Simulation summary

Task: estimate the HSE06 result for near-interface Fe interstitial in Si$_{4}$O$_{5}$N$_{2}$/Si(001) (0.2 Å into the Si from interface 2, bonded to 1 N + 4 Si at charge +2, bonded to 1 N + 5 Si at charge -1) (remark: one site in one model; this method missed its lab check).
Answer: Fermi contact coupling of 57Fe at the atom carrying the most spin, charge state -1 -11.6 MHz

Task: estimate the PBEsol on r²SCAN+rVV10 geometries result for rutile TiO2 with 1 Be for Ti and 1 W for Ti in 16 formula units (lowest arrangement found, stress-free, space group P1, the ideal rutile cell's axes a ≤ b) (remark: this method missed its lab check; the rutile cell is partly reconstructed; the rutile cell can't hold a distortion that may lower it).
Answer: optical dielectric constant ε$_{opt}$ (E ∥ a) 6.79, electronic dielectric constant ε$_{∞}$ along b 6.88 and optical dielectric constant along the c axis 7.81

Task: estimate the PBEsol ΔSCF on r²SCAN geometries result for a Sc–Mg defect pair (Sc$_\text{Al}$–Mg$_\text{Al}$) in 2H-AlN (charge -1, atom: Mg with 4 N at 2.01 to 2.04 Å, part of the defect) (remark: such values missed their lab check, which had only other elements; the frozen core may make Mg's shifts 10 to 20% too large).
Answer: Mg 2p binding energy minus that of magnesium substituting for aluminum in charge state -1 0.02 eV

Task: estimate the PBEsol on HSE06 geometries result for Hf on Al's site next to a vacancy of O in α-Al2O3 (R-3c) (charge 0, spin 1/2, about C1 symmetry, nucleus: O with 4 Al at 1.85 to 2.02 Å, 3.27 Å from the atom with the most spin).
Answer: Fermi contact hyperfine coupling a$_{iso}$ of ¹⁷O -29.8 MHz, ¹⁷O anisotropic HFCC A$_{aniso}$ (A∥ = A$_{iso}$ + 2A_aniso) -5.08 MHz, e²qQ/h for ¹⁷O 2.11 MHz and Voronoi atomic spin population ρ 0.045 electrons

Q: What does r²SCAN give for an Mo atom dissolved interstitially in amorphous Al$_{3}$O$_{3}$N (net charge 0, mean of per-cell minimum-energy sites) (remark: not checked against measurements; a learned potential made the glass)?
A: The E$_{sol}$ vs. bulk Mo is 4.25 eV and the solution energy relative to a free Mo atom is -1.37 eV.

Q: What does DD-PBE0 on HSE06 geometries give for a H–S defect pair (H$_\text{i}$–S$_\text{As}$) in cubic GaAs (charge state +1, total spin 1/2, approximate point group C3v) (remark: this charge is never the stable one)?
A: The summed spin population Σρ(As) is 0.21 electrons, the summed spin population Σρ(Ga) is 0.25 electrons, the summed spin population Σρ(H) is 0.23 electrons and the summed spin population Σρ(S) is 0.31 electrons.

Task: estimate the HISS result for a Ti atom occupying an In lattice site (Ti$_\text{In}$) in ZB InP (total spin moment of 0 μB in the +1 charge state and 1 μB in the 0 charge state).
Answer: configuration coordinate displacement ΔQ for the +1/0 transition 1.61 amu^½ Å and largest atomic displacement between the +1 and 0 charge states 0.08 angstrom

Q: What does r²SCAN on HSE06 geometries give for a N–Al defect pair (N$_\text{B}$–Al$_\text{B}$) in h-BN (at the measured lattice, charge -1, spin 1/2, about C1 symmetry, nucleus: N with 3 B at 1.44 to 1.50 Å, 1.5 Å from the atom with the most spin) (remark: this charge is never the stable one; a lower, rearranged state exists; in a test radical the isotropic part was over 25% off the all-electron value)?
A: The ¹⁴N isotropic hyperfine coupling constant is 28.9 MHz and the ¹⁴N anisotropic hyperfine constant b (A∥ = a + 2b) is 4.14 MHz.